Simulation summary

TASK on r2SCAN geometries gives InAlP2 (space group P-4m2) in which Be replaces 6.25% of the In atoms (6.8×10²⁰ cm⁻³) (chemically ordered alloy, periodic neutral impurities, r2SCAN lattice of the undoped host, spin-orbit coupling neglected) (remark: not checked against measurements) a number of free holes per dopant atom of 1.

DFT-r2SCAN gives Cd-substituted SiGe (F-43m, 3.12% Cd occupancy on the Ge site, 7.3×10²⁰ cm⁻³) (chemically ordered alloy, periodic neutral impurities, r2SCAN lattice of the undoped host, spin-orbit coupling neglected) (remark: not checked against measurements; one dopant per cell can't show mixed charge states) a number of free holes per dopant atom of 2.

LAK on r2SCAN geometries gives InAlP2 (space group P-4m2) in which Be replaces 6.25% of the Al atoms (6.8×10²⁰ cm⁻³) (chemically ordered alloy, periodic neutral impurities, r2SCAN lattice of the undoped host, spin-orbit coupling neglected) (remark: not checked against measurements) a number of free holes per dopant atom of 1.

TASK on r2SCAN geometries gives Be-substituted BP (F-43m, 1.56% Be occupancy on the B site, 6.7×10²⁰ cm⁻³) (regularly spaced neutral dopants, constrained to the pristine r2SCAN cell, no SO coupling) (remark: not checked against measurements) a number of free holes per dopant atom of 1.

r2SCAN on r2SCAN+rVV10 geometries gives arsenic-doped 2H-MoS2 (P63/mmc) at a doping level of 5.8×10²⁰ atoms/cm³ (1.56% S-site substitution) (ordered uncharged dopants in a bulk layered crystal, r2SCAN+rVV10-optimized lattice of the undoped material, spin-orbit effects ignored) (remark: not checked against measurements) a number of free holes per dopant atom of 1.